Simulation summary

crystal; symmetry; system; method; remark; result
clean Rh(111) surface; -; "surface Rh atom (bonded to 9 Rh, and to N and Hf of the adsorbate; 0.2 Å above the adsorbate-free surface's top heavy atom; one of 3 alike) beside intact adsorbed Hf(NMe2)4, at a coverage of 1.01/nm²"; PBEsol ΔSCF on r2SCAN+rVV10 geometries; its lab check passed, but had no case like this; "binding energy of the Rh 3d5/2 photoemission line (zero at the Fermi level, calibrated using one measured line) 307.14 eV; ΔBE(Rh 3d5/2) vs. the substrate peak -0.08 eV"
reaction of adsorbed NH3 with adsorbed Br to give adsorbed NH2 and HBr on the Si-terminated hexagonal MoSi2(10-11) surface; -; -; r2SCAN+rVV10//rev-vdW-DF2; "the same calculation in rev-vdW-DF2 missed its lab check; the surface itself rearranges"; activation barrier from reactants adsorbed at infinite separation 1.61 eV
the aqueous cleavage of the Si-N bond of Si(NH2)2F-NHSiH3 (a cluster model of silicon nitride) by HO2⁻ (keeping its O-O bond); -; 3 further explicit waters, etchant at 1 mol/L, associative path; PBE0-D3(BJ)/SMD//B3LYP-D4; this method missed its lab check; "ΔG of the reactant complex vs. separated reactants (25 °C) 9.7 kJ/mol; relative Gibbs energy of TS1 (Si-O formation, 25 °C, separated reactants taken as zero) 30.4 kJ/mol; Gibbs free energy at 25 °C of adduct intermediate Int1 referenced to the infinitely separated reactants -3.9 kJ/mol; ΔG of the second intermediate vs. separated reactants (adduct, 25 °C) 25.6 kJ/mol; Gibbs free energy of TS3 (Si-N bond cleavage) relative to the separated reactants at 25 °C 37.0 kJ/mol; Gibbs energy ΔG of the post-reactive complex relative to the reactants at infinite separation (25 °C) -21.7 kJ/mol"
substitutional fluorine on the oxygen site in an orthorhombic Hf0.5Zr0.5O2 capacitor with TiN(111) top and bottom electrodes; -; d = 1.4 Å from the electrode's outermost plane, interface 2, 2 Hf + 3 Ti coordination, 6.3×10¹³ cm^-2; PBEsol; "one site in one model; the defect moves or rebonds away from this site; not checked against measurements"; ΔE_f at the gate-electrode Fermi level, F2 and O2 molecules as references 1.15 eV
isolated Y⁰–Tc⁰ atom pair; -; collision: head-on, energy: CM frame, electronic state: lowest found; scalar-relativistic PBE0; not checked against measurements; "minimum internuclear distance at a collision energy of 1 eV 1.717 angstrom; minimum internuclear distance at a collision energy of 3 eV 1.653 angstrom; minimum internuclear distance at a collision energy of 10 eV 1.521 angstrom; minimum internuclear distance at a collision energy of 30 eV 1.349 angstrom; minimum internuclear distance at a collision energy of 100 eV 1.121 angstrom; minimum internuclear distance at a collision energy of 300 eV 0.903 angstrom"
aluminum nitride; P6_3mc; wurtzite, (11-20)[0001] shear, all other stress components relaxed; r2SCAN; past the first instability in r2SCAN; "separation of the aluminum–nitrogen neighbours most extended by the load when sheared to 28% strain 1.993 angstrom; separation of the aluminum–nitrogen neighbours most extended by the load when sheared to 31.5% strain 2.001 angstrom; separation of the aluminum–nitrogen neighbours most extended by the load when sheared to 35% strain 1.926 angstrom"
the reaction CCHCH(O)CC* → CCCHO* + CHC* on Ru(10-15); -; -; r2SCAN+rVV10//rev-vdW-DF2; the same calculation in rev-vdW-DF2 missed its lab check; activation barrier relative to the adsorbed reactant 1.07 eV
Sb atom dissolved interstitially in amorphous Si2N2O; -; defect charge -1, E_F at mid-gap, mean over cells (lowest-energy site in each); HSE06 on r2SCAN geometries; "not checked against measurements; a learned potential made the glass; the guest binds to a flaw of the glass in some cells; the glass settled further in some cells"; solution energy relative to an isolated Sb atom 0.70 eV